EuCuGa3 (space group I4mm)
functional: r²SCAN
worst-axis ρ0λ: 14.4 ×10⁻¹⁶ Ω m²

tetragonal Mg4CoZn (space group I4/mcm)
functional: r²SCAN
worst-axis ρ0λ: 31.5 ×10⁻¹⁶ Ω m²

monoclinic Ba5Au5Zn2 (space group C2/m)
functional: r²SCAN
worst-axis ρ0λ: 28.4 ×10⁻¹⁶ Ω m²

tetragonal Cu2GeTe4 (space group I-42m)
functional: r²SCAN+rVV10
worst-axis ρ0λ: 21.6 ×10⁻¹⁶ Ω m²

MoIr2Zn (space group P4/mmm)
functional: r²SCAN
worst-axis ρ0λ: 9.64 ×10⁻¹⁶ Ω m²

tetragonal Ag5InSn2 (space group I4/mmm)
functional: r²SCAN
worst-axis ρ0λ: 11.6 ×10⁻¹⁶ Ω m²

DyScSb (space group P4/nmm)
functional: r²SCAN+rVV10
worst-axis ρ0λ: 60.2 ×10⁻¹⁶ Ω m²
current spin polarization: 1 %

TaAlSi (space group Fdd2)
functional: r²SCAN
worst-axis ρ0λ: 17.2 ×10⁻¹⁶ Ω m²